Compound & Space group & Theory & Result & experimental value \\
\hline
cubic SrTe(100)/rhombohedral TiNb3O6(11-20) & - & r²SCAN+rVV10 & interfacial work of separation 0.723 J m-2; shortest interfacial contact distance 2.37 Å; interface dipole (ID) -0.308 eV & - \\
tetragonal Cu2HgSiTe4(001) on hexagonal MoTe2(0001) & - & r²SCAN+rVV10 with HSE06 band edges & VBO (Cu2HgSiTe4 relative to MoTe2) 0.716 eV; CBO (Cu2HgSiTe4 relative to MoTe2) 0.201 eV & - \\
Pnnm CaBr2(100) on C2/c SrGeO3(10-1) & - & r²SCAN+rVV10 with HSE06 band edges & VBO (CaBr2 relative to SrGeO3) 0.563 eV; CBO (CaBr2 relative to SrGeO3) 1.18 eV & - \\
Ta4AlC3 & P63/mmc & r²SCAN & ρ 12.78 g/cm³; formation energy with respect to competing phases 4 meV/atom; crystal binding energy relative to isolated atoms 7.94 eV per atom; electronic density of states at the Fermi level N(E_F) 0.35 per eV per atom & density = 13.4 g/cm³ (β, theoretical density from lattice parameters) \\